Simulation summary

compound & case & theory & remark & result \\
\hline
dehydrated a-SiO2 (strained, exposed Si sites, 1.4 free OH nm⁻²) & surface Si atom (bonded to 3 O, and to O of the adsorbate; 1.0 Å below the adsorbate-free surface's top heavy atom) beside adsorbed atomic O, 0.69 nm⁻² coverage & r2SCAN+rVV10 & one small patch, and a learned potential made the glass; the surface is metastable, as it has a lower form; a bond of the surface opens & minimum Si–O bond length 1.63 Å; largest bonded Si–O distance 1.64 Å; Si–O bond length to the adsorbate 1.67 Å \\
bare amorphous InGaZnO4 & Si atom (in C6H15O3Si; bonded to 3 O, and to O of the surface) of reacted Si(OEt)4 (split into C6H15O3Si (on O and Zn) and C2H5O (on Zn)), coverage 0.86 per nm² & r2SCAN+rVV10 & one small patch, and a learned potential made the glass; other products may be lower & minimum Si–O bond length 1.61 Å; largest bonded Si–O distance 1.65 Å; Si(adsorbate)-O(surface) bond distance 1.61 Å; Δz above the uppermost heavy atom of the adsorbate-free surface -0.3 Å \\
clean α-Al2O3(0001) & Si atom (bonded to 3 O of the surface) of reacted SiH2 (split into Si (on O) and 2 × H (on Al)), 0.73 nm⁻² coverage & r2SCAN+rVV10 & other products may be lower & shortest Si–O_surf bond distance 1.80 Å; longest Si–O(surf) bond length 1.86 Å; Δz above the uppermost heavy atom of the adsorbate-free surface 1.1 Å \\